r2SCAN meta-GGA gives a Ti₁₀Ge₃As₃(101̄0) slab in P6̄2m a work function φ of 4.42 eV.

r2SCAN meta-GGA predicts that a SrZn₅(101) slab in Pnma has a work function φ of 3.06 eV.

r2SCAN meta-GGA gives a FeTi₃S₆(21̄1̄4) slab in P3̄1c a work function φ of 4.95 eV.

r2SCAN meta-GGA gives an Ir₃Si(112) slab in I4/mcm a work function φ of 5.10 eV.

r2SCAN meta-GGA gives a La₃IrSn(101) slab in Pnma a work function φ of 2.48 eV.

r2SCAN meta-GGA gives a Ni₂Ga(101̄3) slab in P6₃/mmc (non-spin-polarized) a work function φ of 4.67 eV.

r2SCAN meta-GGA gives a Nd₃Rh₃Si(201̄) slab in C2/m a work function φ of 2.64 eV.

r2SCAN meta-GGA predicts that a RbCd₄Bi₃(001) slab in P4/mmm has a work function φ of 2.05 eV.

r2SCAN meta-GGA predicts that the (021) surface of Ba6Ag2Zn in Fmmm has a work function φ of 2.52 eV.

r2SCAN meta-GGA gives a Zr₆FeTe₂(101̄0) slab in P6̄2m a work function φ of 3.50 eV.

r2SCAN meta-GGA predicts that a Tb₂Mg₃Ni₂(061) slab in Cmmm (non-spin-polarized) has a work function φ of 3.41 eV.

r2SCAN meta-GGA predicts that a CaCoSi₂(010) slab in Cmcm (non-spin-polarized) has a work function φ of 2.65 eV.

r2SCAN meta-GGA predicts that a Zr₄MoN₄(100) slab in I4/m has a work function φ of 2.96 eV.

r2SCAN meta-GGA predicts that an eta-AuSn₄(010) slab in Ccce has a work function φ of 4.05 eV.

r2SCAN meta-GGA gives the (0001) surface of Ti2Re in P-3m1 a work function φ of 3.57 eV.

r2SCAN meta-GGA predicts that a Zr₉Re₄P(112̄0) slab in P6₃/mmc has a work function φ of 3.19 eV.

r2SCAN meta-GGA gives a Ce₂CoSi₂(001) slab in C2/m a work function φ of 2.80 eV.

r2SCAN meta-GGA gives a Sc₂RuSi₂(201̄) slab in C2/m a work function φ of 3.24 eV.

r2SCAN+rVV10 gives a 9R lithium(101̄1) slab a work function φ of 3.18 eV. In the lab, Li (bcc, Im-3m) shows a work function of 2.9 eV (polycrystal, field emission).

r2SCAN+rVV10 gives an Y₃GeTe₂(103) slab in Immm a work function φ of 3.19 eV.

DFT (PBEsol) predicts that a Ti₄Cd₃(110) slab in I4/mmm has a work function φ of 4.06 eV.

r2SCAN meta-GGA predicts that a Sr₂Ni₅Zn₅(001) slab in Pmmm (non-spin-polarized) has a work function φ of 2.81 eV.

r2SCAN+rVV10 gives the (123) surface of AgSn2Se3 in Immm a work function φ of 4.75 eV.

r2SCAN meta-GGA predicts that a Hf₂ZnC(150) slab in Cmcm has a work function φ of 3.88 eV.

r2SCAN meta-GGA predicts that a Zr₂NiGe₂(112) slab in C2/m (non-spin-polarized) has a work function φ of 4.38 eV.

r2SCAN meta-GGA predicts that a ScTi₅N₄(112̄) slab in C2/m has a work function φ of 3.25 eV.

r2SCAN meta-GGA gives a CsCl-type GdAu(221) slab a work function φ of 3.02 eV.

r2SCAN meta-GGA gives the (015) surface of TiW2Re in Immm a work function φ of 4.11 eV.

r2SCAN meta-GGA gives a Hf₂Mo₂C₃(101) slab in C2/m a work function φ of 3.80 eV.

r2SCAN+rVV10 gives the (31-2) surface of Fe3Co7 in C2/m a work function φ of 4.95 eV.

r2SCAN meta-GGA predicts that an ordered NiGe₀.₇₅Si₀.₂₅(102) slab in P2₁/m (non-spin-polarized) has a work function φ of 4.98 eV.

r2SCAN meta-GGA gives the (131) surface of TaNb2Mo2 in Cmcm a work function φ of 4.35 eV.